Formula & Case & Method & Remark & Result \\
\hline
gaseous TeCl(NEtMe) & name: chloro(ethylmethylamido)tellurium & binary-encounter-Bethe (BEB) theory on G0W0 levels//ωB97X-D3(BJ) & this method missed its lab check & maximum total ionisation cross section by electron impact 20.3 Å² \\
gaseous Se(SiMe3) & name: (trimethylsilyl)selenium & binary-encounter-Bethe (BEB) theory on G0W0 levels//ωB97X-D3(BJ) & this method missed its lab check & maximum total ionisation cross section by electron impact 17.7 Å² \\
gaseous Al(SiH3)2 & name: bis(silyl)aluminium & binary-encounter-Bethe (BEB) theory on G0W0 levels//ωB97X-D3(BJ) & this method missed its lab check & maximum total ionisation cross section by electron impact 14.0 Å² \\
gaseous GaMe(OH)2 & name: dihydroxo(methyl)gallium & binary-encounter-Bethe (BEB) theory on G0W0 levels//ωB97X-D3(BJ) & this method missed its lab check & maximum total ionisation cross section by electron impact 10.1 Å² \\
gaseous AgBr & name: silver monobromide & binary-encounter-Bethe (BEB) theory on G0W0 levels//ωB97X-D3(BJ) & not checked against measurements & maximum total ionisation cross section by electron impact 10.5 Å²; electron energy at the ionization cross section maximum 67 eV \\
gaseous SeMe(SMe) & name: (methanethiolato)(methyl)selenium & binary-encounter-Bethe (BEB) theory on Hartree-Fock orbitals with an ωB97M-V threshold & this method missed its lab check & maximum total ionisation cross section by electron impact 13.8 Å² \\
gaseous AlCl2(OtBu) & name: (tert-butoxo)dichloroaluminium & binary-encounter-Bethe (BEB) theory on Hartree-Fock orbitals with an ωB97M-V threshold & this method missed its lab check & maximum total ionisation cross section by electron impact 20.1 Å² \\
gaseous Co(allyl) & name: (allyl)cobalt & binary-encounter-Bethe (BEB) theory on G0W0 levels//ωB97X-D3(BJ) & not checked against measurements & maximum total ionisation cross section by electron impact 13.7 Å²; electron energy at the ionization cross section maximum 78 eV \\
gaseous SiF(NH3) & name: amminefluorosilicon & binary-encounter-Bethe (BEB) theory on G0W0 levels//ωB97X-D3(BJ) & this method missed its lab check & maximum total ionisation cross section by electron impact 8.45 Å² \\
gaseous TaMeCl4 & name: tetrachloro(methyl)tantalum & binary-encounter-Bethe (BEB) theory on G0W0 levels//ωB97X-D3(BJ) & not checked against measurements & maximum total ionisation cross section by electron impact 21.3 Å²; electron energy at the ionization cross section maximum 69 eV \\
gaseous TiH & name: titanium monohydride & binary-encounter-Bethe (BEB) theory on G0W0 levels//ωB97X-D3(BJ) & not checked against measurements & maximum total ionisation cross section by electron impact 6.07 Å²; electron energy at the ionization cross section maximum 56 eV \\
gaseous SiMe & name: methylsilicon & binary-encounter-Bethe (BEB) theory on Hartree-Fock orbitals with an ωB97M-V threshold & this method missed its lab check & maximum total ionisation cross section by electron impact 7.42 Å² \\
gaseous As(SiH3) & name: (silyl)arsenic & binary-encounter-Bethe (BEB) theory on G0W0 levels//ωB97X-D3(BJ) & this method missed its lab check & maximum total ionisation cross section by electron impact 9.25 Å² \\